DFT results

## PtTl2F6 in P-3m1
BEEF-vdW results
Voigt–Reuss–Hill shear modulus: 5.85 GPa
Young's modulus (Voigt–Reuss–Hill average): 15.85 GPa
C11: 32.25 GPa
C12: 16.97 GPa
C13: 11.44 GPa

## Sr2BiSbO2S3 in P-1, P-1 order with 80% unlike pairs
MACE-MPA-0 (machine-learned potential) results
Voigt–Reuss–Hill shear modulus: 13.75 GPa
Young's modulus (Voigt–Reuss–Hill average): 37.00 GPa
highest zone-center phonon frequency of the computed cell: 607.2 cm^-1
energy difference ΔE with respect to the Cm ordered configuration: 1.398 meV per atom
ν_VRH: 0.346
longitudinal wave speed c_L in a polycrystal: 3.385 km/s

## Cs4CdZnSn2 in C2/m, #12, lattice fixed to that of Rb4CdZnSn2
DFT (PBEsol) results
Voigt–Reuss–Hill shear modulus: 5.62 GPa
Young's modulus (Voigt–Reuss–Hill average): 15.32 GPa
ν_VRH: 0.363
longitudinal wave speed c_L in a polycrystal: 2.275 km/s
transverse wave speed c_T in a polycrystalline solid: 1.056 km/s
elastic Debye temperature θ_D: 104.4 K

## La2Rh4FeSb3 in P-4m2
PET-OMat-S (machine-learned potential) results
Voigt–Reuss–Hill shear modulus: 38.35 GPa
Young's modulus (Voigt–Reuss–Hill average): 103.9 GPa
C11: 165.2 GPa
C12: 76.52 GPa
C13: 104.7 GPa
C33: 174.9 GPa

## Zr4MoN5 in R-3m, #166
PET-OMat-S (machine-learned potential) results
Voigt–Reuss–Hill shear modulus: 109.1 GPa
Young's modulus (Voigt–Reuss–Hill average): 285.3 GPa
C11: 366.6 GPa
C12: 179.8 GPa
C13: 187.3 GPa
C33: 384.2 GPa

## BaSrScFeO6 in F-43m, #216
hybrid DFT (HSE06) results
remark: not the ground state
Voigt–Reuss–Hill shear modulus: 99.87 GPa
Young's modulus (Voigt–Reuss–Hill average): 248.1 GPa
C11: 288.1 GPa
C12: 96.54 GPa
C44: 102.7 GPa
maximum site-projected spin moment: 2.727 μ_B

## Ag5Cu3 in P4/mmm, #123
EAM (force field) results
Voigt–Reuss–Hill shear modulus: 29.52 GPa
Young's modulus (Voigt–Reuss–Hill average): 81.44 GPa
C11: 148.4 GPa
C12: 78.64 GPa
C13: 108.3 GPa
C33: 128.0 GPa

## NbSn2 in Fddd, #70
SevenNet-0 (machine-learned potential) results
Voigt–Reuss–Hill shear modulus: 23.68 GPa
Young's modulus (Voigt–Reuss–Hill average): 65.04 GPa
ν_VRH: 0.373
longitudinal wave speed c_L in a polycrystal: 3.821 km/s
transverse wave speed c_T in a polycrystalline solid: 1.719 km/s
elastic Debye temperature θ_D: 203.5 K

## Hf4C3O in R-3m
SevenNet-0 (machine-learned potential) results
Voigt–Reuss–Hill shear modulus: 108.1 GPa
Young's modulus (Voigt–Reuss–Hill average): 279.7 GPa
C11: 384.7 GPa
C12: 161.9 GPa
C13: 150.6 GPa
C33: 344.5 GPa

## BaPbBr in R-3m, #166
r²SCAN+D3(BJ) results
Voigt–Reuss–Hill shear modulus: 12.64 GPa
Young's modulus (Voigt–Reuss–Hill average): 33.27 GPa
C11: 48.70 GPa
C12: 28.72 GPa
C13: 22.35 GPa
C33: 34.22 GPa

## Tl2ZnSnSe4 in I-42m, #121
DFT (r2SCAN) results
Voigt–Reuss–Hill shear modulus: 14.84 GPa
Young's modulus (Voigt–Reuss–Hill average): 38.12 GPa
C11: 45.27 GPa
C12: 18.69 GPa
C13: 15.79 GPa

## ZrHfSnSe6 in P3m1, #156
r²SCAN+rVV10 results
Voigt–Reuss–Hill shear modulus: 22.00 GPa
Young's modulus (Voigt–Reuss–Hill average): 54.27 GPa
C11: 119.5 GPa
C12: 26.95 GPa
C13: 9.65 GPa

## LiSc2RuO6 in C2/m, #12
SevenNet-l3i5 (machine-learned potential) results
Voigt–Reuss–Hill shear modulus: 24.94 GPa
Young's modulus (Voigt–Reuss–Hill average): 66.67 GPa
ν_VRH: 0.337
longitudinal wave speed c_L in a polycrystal: 4.913 km/s
transverse wave speed c_T in a polycrystalline solid: 2.439 km/s
elastic Debye temperature θ_D: 359.6 K

## Pd7AlGe2 in I4/mmm
PET-OMat-S (machine-learned potential) results
Voigt–Reuss–Hill shear modulus: 51.22 GPa
Young's modulus (Voigt–Reuss–Hill average): 137.7 GPa
C11: 200.7 GPa
C12: 123.7 GPa
C13: 120.8 GPa
C33: 198.6 GPa

## SrNiAgSi in R3m, #160
SevenNet-l3i5 (machine-learned potential) results
Voigt–Reuss–Hill shear modulus: 28.38 GPa
Young's modulus (Voigt–Reuss–Hill average): 74.11 GPa
C11: 125.8 GPa
C12: 54.39 GPa
C13: 41.17 GPa
C33: 73.63 GPa

## PbSn5S6 in C2/m, #12
PET-OMAD-S (machine-learned potential) results
Voigt–Reuss–Hill shear modulus: 25.54 GPa
Young's modulus (Voigt–Reuss–Hill average): 67.15 GPa
ν_VRH: 0.315
longitudinal wave speed c_L in a polycrystal: 4.059 km/s
transverse wave speed c_T in a polycrystalline solid: 2.110 km/s
elastic Debye temperature θ_D: 243.9 K